DFT results

When a surface O atom (bonded to H, and to Mo of the adsorbate; donating an H bond to O; 0.9 Å above the adsorbate-free surface's top heavy atom) beside reacted MoCl5 (turned into Cl5HMoO (with OH from the slab, with no bond to the surface)) on (0001)-oriented α-Al2O3 with its surface hydroxylated to 15.3 bridging OH per nm² (surface coverage 0.73 nm⁻²) is calculated with r2SCAN on r2SCAN+rVV10 geometries (remark: other products may be lower), the ground-state q_Bader(O) is -1.19 e and the Bader charge of O with the core hole (hole charge included) is -0.80 e.

We ran r2SCAN on r2SCAN+rVV10 geometries on a surface O atom (bonded to H and Si, and to Si of the adsorbate; 3.3 Å below the adsorbate-free surface's top heavy atom) beside intact adsorbed SiCl2 on (101)-oriented α-cristobalite SiO2 with surface concentrations of 2.4 × 10¹⁴ OSi(CH3)3/cm² and 2.4 × 10¹⁴ OH/cm² (surface coverage 0.61 nm⁻²) (remark: one of several forms of this termination; at best metastable, as a reacted form is lower) and found that its ground-state q_Bader(O) is -1.52 e and its Bader charge of O with the core hole (hole charge included) is -0.94 e.